r2SCAN with HSE06 band edges gives a N$_{O}$ center in tetragonal barium magnesium disilicate (2c position, (x, y, z) = (0, 0.5, 0.86)) a PL FWHM (300 K, electron capture, initial charge 0) of 0.74 eV.
HSE06 hybrid DFT gives the (101) surface of tristrontium silicate (Sr$_{3}$SiO$_{5}$) (space group I4/mcm) (a half layer of O termination above O and Sr, from the bulk band edges) an electron affinity χ of 0.21 eV.
HSE06 hybrid DFT gives a H$_{i}$ center in Cu$_{2}$InAlS$_{4}$ (space group I-4) a trap level E$_{t}$ − E$_{v}$ (+/−) of 1.30 eV and a trap depth E$_{c}$ − E$_{t}$ (+/−) of 0.77 eV.
r2SCAN meta-GGA gives a self-trapped electron in CaAlO(BO3) (space group Ccc2) (remark: no self-trapped carrier was found) a polaron binding energy of 0.00 eV.
r2SCAN with HSE06 band edges predicts that a Cl$_{O}$ center in weberite-type Y$_{3}$TaO$_{7}$ (space group C222$_{1}$) (Wyckoff position 8c at (0.18, 0.37, 0.54), growth conditions giving the defect its lowest formation energy) (remark: further charges may be stable) has a defect formation energy of the +1 charge state for E$_{F}$ at the valence band edge of -1.89 eV.
r2SCAN with HSE06 band edges gives an O$_{i}$ center in Sr$_{6}$ZrO$_{8}$ (space group Fm-3m) a trap level E$_{t}$ − E$_{v}$ (+/0) of 0.76 eV, a trap depth E$_{c}$ − E$_{t}$ (+/0) of 4.54 eV, a trap level E$_{t}$ − E$_{v}$ (0/−) of 2.96 eV, a trap depth E$_{c}$ − E$_{t}$ (0/−) of 2.34 eV, a trap level E$_{t}$ − E$_{v}$ (−/2−) of 3.50 eV and a trap depth E$_{c}$ − E$_{t}$ (−/2−) of 1.79 eV.
r2SCAN with HSE06 band edges predicts that a B$_{Sn}$ center in dicalcium stannide (Ca$_{2}$Sn) (space group Pnma) (at the defect's most favorable μ limit) has a defect formation energy of the 0 charge state for E$_{F}$ at the valence band edge of 1.97 eV and a defect formation energy of the -1 charge state for E$_{F}$ at the valence band edge of 2.09 eV.
r2SCAN+rVV10 predicts that a Ca$_{4}$BiNTe(103) slab (space group Cmcm) (Ca$_{4}$BiNTe termination above Ca$_{4}$BiNTe, from the bulk band edges) has an electron affinity χ of 2.28 eV.
r2SCAN meta-GGA predicts that a La$_{2}$AgSn$_{2}$(010) slab (space group C2/m) (La$_{2}$AgSn$_{2}$ termination above La$_{2}$AgSn$_{2}$) has an E$_{surf}$ of 1.09 J/m2.
r2SCAN meta-GGA gives the (100) surface of GaVO4 (space group I-4) (ending in O over O and GaV) an outward shift δz of outer O atoms with respect to mid-slab of -0.20 angstrom.
HSE06 hybrid DFT predicts that the (110) surface of Zn3MnSe4 (space group I-42m) (ending in ZnMnSe2 over Zn2Se2, from the bulk band edges) has a VBM depth below vacuum of 6.17 eV.
r2SCAN+rVV10 with HSE06 band edges gives S vacancy in WMoSe2S2 (space group P-6m2) (remark: further charges may be stable) an emission bandwidth at room temperature for hole capture by a center of charge -1 of 0.18 eV.
HSE06 hybrid DFT gives a Cu$_{2}$HgSiSe$_{4}$(010) slab (space group Pmn2$_{1}$) (2 Se termination above 2 Cu, from the bulk band edges) an electron affinity χ of 4.47 eV.
r2SCAN with HSE06 band edges gives a F$_{S}$ center in CuAlGeS$_{4}$ (space group I-4) a zero-phonon line (ZPL) for hole capture at q = -1 of 1.56 eV, a Franck–Condon shift for hole capture at charge -1 of 0.40 eV, an average phonon energy for hole capture in charge state -1 of 26 meV, a HR factor S, lower limit (h⁺ capture, charge state -1) of 15.0, a classical activation energy for non-radiative capture of a hole by the defect with charge -1 of 0.86 eV and an emission maximum assuming radiative hole capture by a center of charge -1 of 1.17 eV.
HSE06 hybrid DFT gives the (100) surface of rutile MgF2 (space group P42/mnm) (ending in F over Mg, from the bulk band edges) a VBM depth below vacuum of 11.59 eV.
r2SCAN+rVV10 with HSE06 band edges predicts that a Se$_{Te}$ center in tetradymite-type Sb$_{2}$Te$_{2}$Se (space group R-3m) (at the defect's most favorable μ limit) has a midgap formation energy of 0.05 eV.
r2SCAN meta-GGA predicts that the (001) surface of Mg2SnSiP4 (space group I-4) (ending in half a plane of P over MgSn, from the bulk band edges) has an electron affinity χ of 3.79 eV.
HSE06 hybrid DFT predicts that the (N$_{S}$ + Cl$_{S}$) complex in 2H-tungsten disulfide (remark: shallow levels aren't counted) has an only thermodynamically stable charge state of 0 e.
r2SCAN+rVV10 with HSE06 band edges gives a Li$_{Mg}$ center in ordered MgTe$_{0.5}$Se$_{0.5}$ (space group I-42d) a no. of unpaired electrons for defect charge +1 of 0.00, a no. of unpaired electrons for defect charge 0 of 1 and a no. of unpaired electrons for defect charge -1 of 0.00.
r2SCAN with HSE06 band edges gives N on S's site in Cu2Ga2SeS3 (space group C2) (site 2b at 0 0.24 0.5, in the growth that favours it most) (remark: further charges may be stable) a defect formation energy of the 0 charge state for E$_{F}$ at the valence band edge of 2.23 eV and a defect formation energy of the -1 charge state for E$_{F}$ at the valence band edge of 2.61 eV.
r2SCAN meta-GGA predicts that a dilute As solute in ditantalum silicide (Ta$_{2}$Si) (space group I4/mcm) (remark: it replaces Si) has an enthalpy of dissolution per solute atom at saturation of 0.55 eV and a solute relaxation volume of 1.8 Å³ per solute atom.
r2SCAN with HSE06 band edges predicts that a V$_{In}$ center in AgZn$_{2}$InS$_{4}$ (space group I-42m) (at the defect's most favorable μ limit) (remark: further charges may be stable) has a midgap formation energy of 2.43 eV.
CCSD(T) embedded in RPA+ predicts that Pt hopping between interstitial positions in zinc-blende boron nitride (q=0) (remark: HSE06's own value at that k-point differs by 0.35 eV from that with the cell's usual sampling, so the defect's levels disperse or its state differs; It changes RPA+ by unusually much, and no larger region or basis confirmed that; this method missed its lab check) has an activation energy for 3D migration of 3.83 eV.
r2SCAN meta-GGA predicts that a dilute As solute in MnGe (space group P213) (remark: it replaces Ge; with a chemical potential of 0.0 eV for the replaced atom) has a ΔH$_{sol}$ (elemental solute reference) of -0.13 eV.